First-principles data

compound, system, method, remark, result
the reaction N2O* → NO* + N* on Ir(111) precovered with 1.9 hfac per nm², "1.61 nm² cell, hfac: hexafluoroacetylacetonate", harmonic transition-state theory on rev-vdW-DF2, "this method missed its lab check on clean surfaces' barriers; the barrier may be far too high, as the top wasn't joined to the reactant; no saddle, as the path falls straight to the products", "log10 of the forward rate constant in s⁻¹ at 200 °C 10.3; log10 of the forward rate constant in s⁻¹ at 300 °C 10.9; log10 of the forward rate constant in s⁻¹ at 400 °C 11.3; log10 kb (s⁻¹ per site, unit coverages) at 300 °C -0.1; log₁₀ of the reaction probability per gas-surface collision at 300 °C, without blocking by the layer -2.0"
reaction Al(acac)(CH3)2* → Al(acac)(CH3)* + CH3* on Al-terminated Ni2Al3(10-11), acac: acetylacetonate, harmonic transition-state theory on optB88-vdW//rev-vdW-DF2, the same calculation in rev-vdW-DF2 missed its lab check on barriers, "log10 of the forward rate constant in s⁻¹ at 200 °C 7.3; log10 of the forward rate constant in s⁻¹ at 300 °C 8.1; log10 of the forward rate constant in s⁻¹ at 400 °C 8.7; log10 kb (s⁻¹ per site, unit coverages) at 300 °C 4.4; log10 of the reactive sticking probability at 300 °C 0.0"
elementary step SiH2I2* → H* + SiHI2* on an Si-terminated MnP-type RhSi(011) slab (lattice setting b < a < c) carrying 12.6 preadsorbed Si per nm², slab cell with a surface area of 1.58 nm², harmonic transition-state theory on RPBE//rev-vdW-DF2, "the search may have missed a lower arrangement of the layer; the reactant is unbound in this method, so this means little", log10 of the forward rate constant in s⁻¹ at 200 °C 7.9; log10 of the forward rate constant in s⁻¹ at 300 °C 8.7; log10 of the forward rate constant in s⁻¹ at 400 °C 9.3
reaction Hf(CH3O)(MeCp)2N* → Hf(CH3O)(MeCp)2* + N* on Hf/N-terminated HfN(100), -, harmonic transition-state theory on r2SCAN+rVV10//rev-vdW-DF2, the same calculation in rev-vdW-DF2 missed its lab check on barriers, "log10 of the forward rate constant in s⁻¹ at 200 °C -16.5; log10 of the forward rate constant in s⁻¹ at 300 °C -11.4; log10 of the forward rate constant in s⁻¹ at 400 °C -7.8; log10 kb (s⁻¹ per site, unit coverages) at 300 °C 8.0"
the reaction Al(N(CH3)2)(dmap)* → Al(dmap)* + N(CH3)2* on Al/Cu-terminated θ-CuAl2(101), dmap: 1-dimethylamino-2-propoxide, harmonic transition-state theory on rev-vdW-DF2, this method missed its lab check on barriers, "log10 of the forward rate constant in s⁻¹ at 200 °C 4.8; log10 of the forward rate constant in s⁻¹ at 300 °C 6.5; log10 of the forward rate constant in s⁻¹ at 400 °C 7.7; log10 kb (s⁻¹ per site, unit coverages) at 300 °C 6.2"
the reaction Al(N(CH3)2)2(CH3O)* → Al(N(CH3)2)(CH3O)* + N(CH3)2* on Al-terminated D023-ZrAl3(110), -, harmonic transition-state theory on optB88-vdW//rev-vdW-DF2, the same calculation in rev-vdW-DF2 missed its lab check on barriers, "log10 of the forward rate constant in s⁻¹ at 200 °C 6.1; log10 of the forward rate constant in s⁻¹ at 300 °C 7.6; log10 of the forward rate constant in s⁻¹ at 400 °C 8.6; log10 kb (s⁻¹ per site, unit coverages) at 300 °C 6.9; log10 of the reactive sticking probability at 300 °C 0.0"
Cl transfer from adsorbed SiHCl3 to the Ni/Si-terminated NiSi(010) surface (unit cell with b < a < c) to give SiHCl2* and Cl*, -, harmonic transition-state theory on optB88-vdW//rev-vdW-DF2, the same calculation in rev-vdW-DF2 missed its lab check on barriers, "log10 of the forward rate constant in s⁻¹ at 200 °C 10.1; log10 of the forward rate constant in s⁻¹ at 300 °C 10.6; log10 of the forward rate constant in s⁻¹ at 400 °C 10.9; log10 kb (s⁻¹ per site, unit coverages) at 300 °C 5.0; log10 of the reactive sticking probability at 300 °C 0.0"
NHN* → NH* + N* on Pt(111), -, harmonic transition-state theory on RPBE//rev-vdW-DF2, -, "log10 of the forward rate constant in s⁻¹ at 200 °C -8.4; log10 of the forward rate constant in s⁻¹ at 300 °C -4.7; log10 of the forward rate constant in s⁻¹ at 400 °C -2.0; log10 kb (s⁻¹ per site, unit coverages) at 300 °C -7.7"
step Rh(C8H12)* + O* → Rh(cyclo-CH2CH2CHCHCH2CHCHCH)* + OH* on Rh(100), "cod: 1,5-cyclooctadiene", harmonic transition-state theory on optB88-vdW//rev-vdW-DF2, the same calculation in rev-vdW-DF2 missed its lab check on barriers, "common logarithm of the rate constant of the forward reaction in s⁻¹ per site, at 200 °C and unit coverages 2.3; common logarithm of the rate constant of the forward reaction in s⁻¹ per site, at 300 °C and unit coverages 4.1; common logarithm of the rate constant of the forward reaction in s⁻¹ per site, at 400 °C and unit coverages 5.4; log10 kb (s⁻¹ per site, unit coverages) at 300 °C 5.5"
the reaction NiCl2* → NiCl* + Cl* on Al/Ni-terminated NiAl(110) precovered with 7.5 CH3 per nm², 0.94 nm² cell, harmonic transition-state theory on rev-vdW-DF2, "this method missed its lab check on clean surfaces' barriers; the layer rearranges into a higher form than its reference, and a lower one may exist; the layer has a lower arrangement that the search missed; the saddle has no imaginary mode on a rigid slab; the barrier may be too low, as DFT didn't follow the whole path", log10 of the forward rate constant in s⁻¹ at 200 °C 6.9; log10 of the forward rate constant in s⁻¹ at 300 °C 7.9; log10 of the forward rate constant in s⁻¹ at 400 °C 8.6
"on Ni(111), the step Ni(CH3N(CH3)CH2CHN(CH3)CH3)(a) → Ni(a) + CH3N(CH3)CH2CHN(CH3)CH3(a)", -, harmonic transition-state theory on rev-vdW-DF2, this method missed its lab check on barriers, "log10 of the forward rate constant in s⁻¹ at 200 °C 1.4; log10 of the forward rate constant in s⁻¹ at 300 °C 3.1; log10 of the forward rate constant in s⁻¹ at 400 °C 4.3; log10 kb (s⁻¹ per site, unit coverages) at 300 °C 7.7"
elementary step SiF2I* + * → SiF2* + I* on Mo5Si3(110) with Si termination, -, harmonic transition-state theory on RPBE//rev-vdW-DF2, -, "log10 of the forward rate constant in s⁻¹ at 200 °C 9.7; log10 of the forward rate constant in s⁻¹ at 300 °C 10.2; log10 of the forward rate constant in s⁻¹ at 400 °C 10.5; log10 kb (s⁻¹ per site, unit coverages) at 300 °C 1.3"
reaction Ru(chd)(CO)3* → Ru(chd)(CO)2* + CO* on Ru(0001) precovered with 7.5 CO per nm², "1.59 nm² cell, chd: 1,3-cyclohexadiene", harmonic transition-state theory on optB88-vdW//rev-vdW-DF2, "the same calculation in rev-vdW-DF2 missed its lab check on clean surfaces' barriers; may be too fast, as any rise to the separated fragments isn't counted", "log10 of the forward rate constant in s⁻¹ at 200 °C 11.5; log10 of the forward rate constant in s⁻¹ at 300 °C 11.9; log10 of the forward rate constant in s⁻¹ at 400 °C 12.1; log₁₀ of the reaction probability per gas-surface collision at 300 °C, without blocking by the layer 0.0"
Ru(CO)5(a) → Ru(CO)4(a) + CO(a) on Al-terminated RuAl(100) with 6.2 adsorbed CH3 per nm², slab cell with a surface area of 1.61 nm², harmonic transition-state theory on rev-vdW-DF2, "this method missed its lab check on clean surfaces' barriers; may be too fast, as any rise to the separated fragments isn't counted", "log10 of the forward rate constant in s⁻¹ at 200 °C 1.9; log10 of the forward rate constant in s⁻¹ at 300 °C 3.8; log10 of the forward rate constant in s⁻¹ at 400 °C 5.1; log₁₀ of the reaction probability per gas-surface collision at 300 °C, without blocking by the layer -10.1"
dissociation of adsorbed AlI3 into adsorbed AlI2 and I on PF3-precovered Al/Co-terminated CoAl(110) (3.3 PF3/nm²), slab cell with a surface area of 0.91 nm², harmonic transition-state theory on r2SCAN+rVV10//rev-vdW-DF2, "the same calculation in rev-vdW-DF2 missed its lab check on clean surfaces' barriers; an adsorbed state may be short-lived; the layer rearranges into a higher form than its reference, and a lower one may exist; the slab's lower magnetic state isn't used; may be too fast, as any rise to the separated fragments isn't counted", log10 of the forward rate constant in s⁻¹ at 200 °C 10.2; log10 of the forward rate constant in s⁻¹ at 300 °C 10.6; log10 of the forward rate constant in s⁻¹ at 400 °C 10.9
dissociation of adsorbed SiH3CH3 into SiH2CH3* and H* on the Ru/Si-terminated (110) surface of CsCl-type RuSi at an O precoverage of 13.4 nm⁻², slab cell with a surface area of 0.97 nm², harmonic transition-state theory on RPBE//rev-vdW-DF2, "the surface itself rearranges; the layer rearranges into a lower form than its reference; it may split as it lands; the layer has a lower arrangement that the search missed; counts from the reactant's rearranged layer; the top may be too high, as its layer is in a higher form than the reactant's; may include a further rebuilding of the surface; the barrier may be too low, as DFT didn't follow the whole path; the reactant is unbound in this method, so this means little", log10 of the forward rate constant in s⁻¹ at 200 °C -10.0; log10 of the forward rate constant in s⁻¹ at 300 °C -6.4; log10 of the forward rate constant in s⁻¹ at 400 °C -3.9
reaction Sc(Me-amd)Cp2* + H* → ScCp2* + HMe-amd* on Al/Sc-terminated Al3Sc(111) precovered with 6.9 H per nm², "2.03 nm² cell, HMe-amd: N,N'-dimethylacetamidine, Me-amd: N,N'-dimethylacetamidinate", harmonic transition-state theory on optB88-vdW//rev-vdW-DF2, "the same calculation in rev-vdW-DF2 missed its lab check on clean surfaces' barriers; the layer rearranges into a higher form than its reference, and a lower one may exist; the search may have missed a lower arrangement of the layer; only an estimate, as no saddle converged; may be too fast, as any rise to the separated fragments isn't counted", "common logarithm of the rate constant of the forward reaction in s⁻¹ per site, at 200 °C and unit coverages -14.9; common logarithm of the rate constant of the forward reaction in s⁻¹ per site, at 300 °C and unit coverages -10.3; common logarithm of the rate constant of the forward reaction in s⁻¹ per site, at 400 °C and unit coverages -7.0"
Co(CH2CHCH2)(CO)3* → Co(CH2CHCH)(CO)3* + H* on Co(0001), -, harmonic transition-state theory on RPBE//rev-vdW-DF2, a ligand is bound by another atom than usual; it probably has a faster way to split, log10 of the forward rate constant in s⁻¹ at 200 °C 7.4; log10 of the forward rate constant in s⁻¹ at 300 °C 8.4; log10 of the forward rate constant in s⁻¹ at 400 °C 9.1
SiCl2N(CH3)2(a) → SiClN(CH3)2(a) + Cl(a) on Ti5Si3(0001)-Si/Ti, -, harmonic transition-state theory on optB88-vdW//rev-vdW-DF2, "the same calculation in rev-vdW-DF2 missed its lab check on barriers; the program warned about an electronic state; the barrier may be too low, as DFT didn't follow the whole path", "log10 of the forward rate constant in s⁻¹ at 200 °C 3.3; log10 of the forward rate constant in s⁻¹ at 300 °C 5.0; log10 of the forward rate constant in s⁻¹ at 400 °C 6.2; log10 kb (s⁻¹ per site, unit coverages) at 300 °C -6.4"
Si3H8* dissociation into SiH3SiHSiH3* and H* on the Si-terminated (112) surface of tetragonal WSi2 with 14.5 preadsorbed F atoms per nm², slab cell with a surface area of 1.24 nm², harmonic transition-state theory on optB88-vdW//rev-vdW-DF2, "the same calculation in rev-vdW-DF2 missed its lab check on clean surfaces' barriers; the surface itself rearranges; the layer rearranges into a lower form than its reference; the layer has a lower arrangement that the search missed; counts from the reactant's rearranged layer; the top may be too high, as its layer is in a higher form than the reactant's; may include a further rebuilding of the surface", log10 of the forward rate constant in s⁻¹ at 200 °C 3.0; log10 of the forward rate constant in s⁻¹ at 300 °C 4.5; log10 of the forward rate constant in s⁻¹ at 400 °C 5.6
the reaction Si3H8* → SiH3SiH2SiH2* + H* on Si-terminated PtSi(011) (axes b < a < c) precovered with 3.8 CH2CHCH2 per nm², 1.58 nm² cell, harmonic transition-state theory on optB88-vdW//rev-vdW-DF2, the same calculation in rev-vdW-DF2 missed its lab check on clean surfaces' barriers; the saddle has no imaginary mode on a rigid slab, "log10 of the forward rate constant in s⁻¹ at 200 °C 2.2; log10 of the forward rate constant in s⁻¹ at 300 °C 3.7; log10 of the forward rate constant in s⁻¹ at 400 °C 4.7; log10 kb (s⁻¹ per site, unit coverages) at 300 °C -1.5; log₁₀ of the reaction probability per gas-surface collision at 300 °C, without blocking by the layer -7.6"
dissociation of adsorbed SiH3Cl into adsorbed SiH2Cl and H on CH2CHCH2-precovered Co/Si-terminated CoSi(100) (3.4 CH2CHCH2/nm²), slab cell with a surface area of 1.17 nm², harmonic transition-state theory on r2SCAN+rVV10//rev-vdW-DF2, "the same calculation in rev-vdW-DF2 missed its lab check on clean surfaces' barriers; the layer rearranges into a higher form than its reference, and a lower one may exist; it may split as it lands; the slab's lower magnetic state isn't used", log10 of the forward rate constant in s⁻¹ at 200 °C 11.6; log10 of the forward rate constant in s⁻¹ at 300 °C 11.9; log10 of the forward rate constant in s⁻¹ at 400 °C 12.0
the reaction IrCl3* → IrCl2* + Cl* on Si-terminated IrSi(011) (axes b < a < c) precovered with 8.3 I per nm², 1.57 nm² cell, harmonic transition-state theory on optB88-vdW//rev-vdW-DF2, "the same calculation in rev-vdW-DF2 missed its lab check on clean surfaces' barriers; the layer rearranges into a higher form than its reference, and a lower one may exist; it may split as it lands; only an estimate, as no saddle converged; may be too fast, as any rise to the separated fragments isn't counted", log10 of the forward rate constant in s⁻¹ at 200 °C 10.2; log10 of the forward rate constant in s⁻¹ at 300 °C 10.6; log10 of the forward rate constant in s⁻¹ at 400 °C 10.9
reaction Mo(CH2CHCH2)Cp(CO)2* → Mo(cyclo[CCHCHCHCH])(CH2CHCH2)(CO)2* + H* on Mo(321) precovered with 10.8 O per nm², slab cell with a surface area of 1.67 nm², harmonic transition-state theory on rev-vdW-DF2, "this method missed its lab check on clean surfaces' barriers; an adsorbed state may be short-lived; it may split as it lands; the barrier may be far too high, as the path may not begin at the reactant's lowest pose; may be too fast, as any rise to the separated fragments isn't counted", log10 of the forward rate constant in s⁻¹ at 200 °C 3.0; log10 of the forward rate constant in s⁻¹ at 300 °C 4.2; log10 of the forward rate constant in s⁻¹ at 400 °C 5.1